At the harmonic transition-state theory on r2SCAN+rVV10//rev-vdW-DF2 level, the Rh(CH₂CHCHCH₂) + O → Rh(CH₂CHCCH₂) + OH reaction with all species adsorbed on Rh(211) (remark: the same calculation in rev-vdW-DF2 missed its lab check on barriers; the slab's lower magnetic state isn't used) shows a log10(kf/s⁻¹) at 200 °C, per site at unit coverages of -3.4, a log10(kf/s⁻¹) at 300 °C, per site at unit coverages of -0.6, a log10(kf/s⁻¹) at 400 °C, per site at unit coverages of 1.4 and a lg(k_rev/s⁻¹) at 300 °C, site-normalised, unit coverages of -1.2.
According to harmonic transition-state theory on r2SCAN+rVV10//rev-vdW-DF2, the reaction Ru(Me-amd)* + O* → Ru* + CH3NC(CH3)(O)NCH3* on Ru(10-11) (Me-amd: N,N'-dimethylacetamidinate) (remark: the same calculation in rev-vdW-DF2 missed its lab check on barriers) has a log10(kf/s⁻¹) at 200 °C, per site at unit coverages of -12.0, a log10(kf/s⁻¹) at 300 °C, per site at unit coverages of -7.6, a log10(kf/s⁻¹) at 400 °C, per site at unit coverages of -4.5 and a lg(k_rev/s⁻¹) at 300 °C, site-normalised, unit coverages of 1.3.
According to harmonic transition-state theory on rev-vdW-DF2, the reaction MoHCp2* → MoH(Cp)* + (Cp)* on Si-terminated hexagonal MoSi2(10-11) (remark: this method missed its lab check on barriers; the surface itself rearranges; a stray imaginary mode, so a lower structure may lie near; no saddle was found on the path) has a log10 k_fwd (s⁻¹) at 200 °C of 12.2, a log10 k_fwd (s⁻¹) at 300 °C of 12.7 and a log10 k_fwd (s⁻¹) at 400 °C of 13.0.
At the harmonic transition-state theory on optB88-vdW//rev-vdW-DF2 level, cyclo[CCHCHCHCHCH]_ad + O_ad → cyclo[CCHCHCCHCH]_ad + OH_ad on the (110) surface of W (remark: the same calculation in rev-vdW-DF2 missed its lab check on barriers) shows a log10(kf/s⁻¹) at 200 °C, per site at unit coverages of -4.3, a log10(kf/s⁻¹) at 300 °C, per site at unit coverages of -1.3, a log10(kf/s⁻¹) at 400 °C, per site at unit coverages of 0.8 and a lg(k_rev/s⁻¹) at 300 °C, site-normalised, unit coverages of 9.8.
According to harmonic transition-state theory on optB88-vdW//rev-vdW-DF2, the splitting of surface-bound BO into adsorbed boron and oxygen atoms on Si-terminated tetragonal WSi₂(112) (remark: the same calculation in rev-vdW-DF2 missed its lab check on barriers; the surface itself rearranges; a lower path, on which other bonds change too, may exist; the barrier may be too low, as DFT didn't follow the whole path) has a log10 k_fwd (s⁻¹) at 200 °C of -3.6, a log10 k_fwd (s⁻¹) at 300 °C of -0.7 and a log10 k_fwd (s⁻¹) at 400 °C of 1.3.
According to harmonic transition-state theory on optB88-vdW//rev-vdW-DF2, the reaction AlH2(CH3CH(CH3)O)* → AlH(CH3CH(CH3)O)* + H* on Al-terminated γ-TiAl(110) (remark: the same calculation in rev-vdW-DF2 missed its lab check on barriers; the saddle has no imaginary mode on a rigid slab) has a log10 k_fwd (s⁻¹) at 200 °C of 12.2, a log10 k_fwd (s⁻¹) at 300 °C of 12.3, a log10 k_fwd (s⁻¹) at 400 °C of 12.3, a lg(k_rev/s⁻¹) at 300 °C, site-normalised, unit coverages of 8.4 and a log10 of the reactive sticking coefficient at 300 °C of 0.0.
At the harmonic transition-state theory on optB88-vdW//rev-vdW-DF2 level, the reaction SiClN(C(CH3)(NCH(CH3)2))(CH(CH3)2)* → SiN(C(CH3)(NCH(CH3)2))(CH(CH3)2)* + Cl* on Ni-terminated δ-Ni2Si(100) (axes b < a < c) (remark: the same calculation in rev-vdW-DF2 missed its lab check on barriers) shows a log10 k_fwd (s⁻¹) at 200 °C of 8.6, a log10 k_fwd (s⁻¹) at 300 °C of 9.3 and a log10 k_fwd (s⁻¹) at 400 °C of 9.8.
According to harmonic transition-state theory on rev-vdW-DF2, the reaction AlH(Me-amd)* → AlH* + Me-amd* on Al-terminated θ-CuAl2(001) (Me-amd: N,N'-dimethylacetamidinate) (remark: this method missed its lab check on barriers) has a log10 k_fwd (s⁻¹) at 200 °C of 8.4, a log10 k_fwd (s⁻¹) at 300 °C of 9.5, a log10 k_fwd (s⁻¹) at 400 °C of 10.2 and a lg(k_rev/s⁻¹) at 300 °C, site-normalised, unit coverages of 8.1.
According to harmonic transition-state theory on optB88-vdW//rev-vdW-DF2, the CH₂CHCH + O → CHCHCH + OH reaction with all species adsorbed on Co(0001) (remark: the same calculation in rev-vdW-DF2 missed its lab check on barriers) has a log10(kf/s⁻¹) at 200 °C, per site at unit coverages of 2.3, a log10(kf/s⁻¹) at 300 °C, per site at unit coverages of 4.2, a log10(kf/s⁻¹) at 400 °C, per site at unit coverages of 5.5 and a lg(k_rev/s⁻¹) at 300 °C, site-normalised, unit coverages of 5.6.
According to harmonic transition-state theory on RPBE//rev-vdW-DF2, the reaction Ti(C6H6)* → Ti(cyclo[CCHCHCHCHCH])* + H* on Al-terminated Al3Ti(110) has a log10 k_fwd (s⁻¹) at 200 °C of -6.0, a log10 k_fwd (s⁻¹) at 300 °C of -2.8, a log10 k_fwd (s⁻¹) at 400 °C of -0.5 and a lg(k_rev/s⁻¹) at 300 °C, site-normalised, unit coverages of 5.3.
According to harmonic transition-state theory on RPBE//rev-vdW-DF2, the fragmentation of surface-bound Mo(NH₂)Cl into surface-bound MoCl and NH₂ on the (001) face of beta-Mo₂N terminated by molybdenum and nitrogen (remark: the program warned about an electronic state) has a log10 k_fwd (s⁻¹) at 200 °C of 3.5, a log10 k_fwd (s⁻¹) at 300 °C of 5.3 and a log10 k_fwd (s⁻¹) at 400 °C of 6.6.
At the harmonic transition-state theory on rev-vdW-DF2 level, CCHCHCCCHO* → CCHCHCCCO* + H* on Mo(111) (remark: this method missed its lab check on barriers) shows a log10 k_fwd (s⁻¹) at 200 °C of 8.0, a log10 k_fwd (s⁻¹) at 300 °C of 8.9, a log10 k_fwd (s⁻¹) at 400 °C of 9.5 and a lg(k_rev/s⁻¹) at 300 °C, site-normalised, unit coverages of 5.1.
At the harmonic transition-state theory on RPBE//rev-vdW-DF2 level, the dissociation of SiCl₃N(C(CH₃)(NCH(CH₃)₂))(CH(CH₃)₂)* into SiCl₂N(C(CH₃)(NCH(CH₃)₂))(CH(CH₃)₂)* and Cl* on Co/Si-terminated CoSi(100) (remark: a lower, chelated state may have been missed; the reactant is unbound in this method, so this means little) shows a log10 k_fwd (s⁻¹) at 200 °C of 4.7, a log10 k_fwd (s⁻¹) at 300 °C of 6.2 and a log10 k_fwd (s⁻¹) at 400 °C of 7.2.
According to harmonic transition-state theory on RPBE//rev-vdW-DF2, the elementary step CH₂CC* → CHCC* + H* at the Al/Rh-terminated (110) surface of RhAl has a log10 k_fwd (s⁻¹) at 200 °C of 1.1, a log10 k_fwd (s⁻¹) at 300 °C of 3.1, a log10 k_fwd (s⁻¹) at 400 °C of 4.6 and a lg(k_rev/s⁻¹) at 300 °C, site-normalised, unit coverages of 6.7.
At the harmonic transition-state theory on RPBE//rev-vdW-DF2 level, loss of one Br atom from adsorbed SiBrCl₃ to the surface, forming SiCl₃* and Br*, on Si-terminated TaSi₂(101̄2) (remark: the reactant is unbound in this method, so this means little) shows a log10 k_fwd (s⁻¹) at 200 °C of 5.7, a log10 k_fwd (s⁻¹) at 300 °C of 6.9 and a log10 k_fwd (s⁻¹) at 400 °C of 7.7.
At the harmonic transition-state theory on optB88-vdW//rev-vdW-DF2 level, SiCl₃CH₃(ads) → CH₃(ads) + SiCl₃(ads) on ZrSi₂(021) (Si termination, axis order c < a < b) (remark: the same calculation in rev-vdW-DF2 missed its lab check on barriers) shows a log10 k_fwd (s⁻¹) at 200 °C of -6.0, a log10 k_fwd (s⁻¹) at 300 °C of -2.9, a log10 k_fwd (s⁻¹) at 400 °C of -0.6, a lg(k_rev/s⁻¹) at 300 °C, site-normalised, unit coverages of -11.4 and a log10 of the reactive sticking coefficient at 300 °C of -14.8.
According to harmonic transition-state theory on optB88-vdW//rev-vdW-DF2, the elementary step AlH(CH₃)₂Cl* → Al(CH₃)₂Cl* + H* at the Al/Sc-terminated (111) surface of Al₃Sc (remark: the same calculation in rev-vdW-DF2 missed its lab check on barriers) has a log10 k_fwd (s⁻¹) at 200 °C of 11.2, a log10 k_fwd (s⁻¹) at 300 °C of 11.4, a log10 k_fwd (s⁻¹) at 400 °C of 11.6 and a lg(k_rev/s⁻¹) at 300 °C, site-normalised, unit coverages of 9.7.
According to harmonic transition-state theory on r2SCAN+rVV10//rev-vdW-DF2, SiBr₂_ads → SiBr_ads + Br_ads on silicon-terminated TiSi₂(111) with the C54 structure (remark: the same calculation in rev-vdW-DF2 missed its lab check on barriers) has a log10 k_fwd (s⁻¹) at 200 °C of 7.1, a log10 k_fwd (s⁻¹) at 300 °C of 8.1, a log10 k_fwd (s⁻¹) at 400 °C of 8.8, a lg(k_rev/s⁻¹) at 300 °C, site-normalised, unit coverages of 8.3 and a log10 of the reactive sticking coefficient at 300 °C of 0.0.
According to harmonic transition-state theory on optB88-vdW//rev-vdW-DF2, the reaction Hdmap* → dmap* + H* on Si-terminated NiSi2(111) (Hdmap: 1-dimethylamino-2-propanol, dmap: 1-dimethylamino-2-propoxide) (remark: the same calculation in rev-vdW-DF2 missed its lab check on barriers) has a log10 k_fwd (s⁻¹) at 200 °C of 8.2, a log10 k_fwd (s⁻¹) at 300 °C of 8.8, a log10 k_fwd (s⁻¹) at 400 °C of 9.3, a lg(k_rev/s⁻¹) at 300 °C, site-normalised, unit coverages of -1.3 and a log10 of the reactive sticking coefficient at 300 °C of -0.2.
At the harmonic transition-state theory on rev-vdW-DF2 level, the decomposition of adsorbed HCl to adsorbed atomic Cl and H on silicon-terminated IrSi(011) (b < a < c axis convention) (remark: this method missed its lab check on barriers) shows a log10 k_fwd (s⁻¹) at 200 °C of 12.1, a log10 k_fwd (s⁻¹) at 300 °C of 12.1, a log10 k_fwd (s⁻¹) at 400 °C of 12.1, a lg(k_rev/s⁻¹) at 300 °C, site-normalised, unit coverages of 1.0 and a log10 of the reactive sticking coefficient at 300 °C of -0.1.
At the harmonic transition-state theory on r2SCAN+rVV10//rev-vdW-DF2 level, the elementary step Ti(NH)F₃* → TiNF₃* + H* at the N/Ti-terminated (100) surface of TiN (remark: the same calculation in rev-vdW-DF2 missed its lab check on barriers) shows a log10 k_fwd (s⁻¹) at 200 °C of -2.0, a log10 k_fwd (s⁻¹) at 300 °C of 0.5, a log10 k_fwd (s⁻¹) at 400 °C of 2.3 and a lg(k_rev/s⁻¹) at 300 °C, site-normalised, unit coverages of 6.7.
According to harmonic transition-state theory on rev-vdW-DF2, hydrogen loss from adsorbed PH₃ (PH₃* → PH₂* + H*) on the Ni/Si-terminated NiSi(010) slab with bulk axes b < a < c (remark: this method missed its lab check on barriers) has a log10 k_fwd (s⁻¹) at 200 °C of 8.0, a log10 k_fwd (s⁻¹) at 300 °C of 8.7, a log10 k_fwd (s⁻¹) at 400 °C of 9.2, a lg(k_rev/s⁻¹) at 300 °C, site-normalised, unit coverages of 3.2 and a log10 of the reactive sticking coefficient at 300 °C of 0.0.
According to harmonic transition-state theory on rev-vdW-DF2, CH₂CHC* → CHCHC* + H* on Ru/Si-terminated RuSi(110) with the CsCl structure (remark: this method missed its lab check on barriers) has a log10 k_fwd (s⁻¹) at 200 °C of -0.4, a log10 k_fwd (s⁻¹) at 300 °C of 2.0, a log10 k_fwd (s⁻¹) at 400 °C of 3.6 and a lg(k_rev/s⁻¹) at 300 °C, site-normalised, unit coverages of 3.8.
At the harmonic transition-state theory on rev-vdW-DF2 level, the reaction iPr-amd* + N2H4* → HiPr-amd* + NH2NH* on Cu(111) (HiPr-amd: N,N'-diisopropylacetamidine, iPr-amd: N,N'-diisopropylacetamidinate) (remark: this method missed its lab check on barriers) shows a log10(kf/s⁻¹) at 200 °C, per site at unit coverages of 6.5, a log10(kf/s⁻¹) at 300 °C, per site at unit coverages of 7.3, a log10(kf/s⁻¹) at 400 °C, per site at unit coverages of 7.9 and a lg(k_rev/s⁻¹) at 300 °C, site-normalised, unit coverages of 7.3.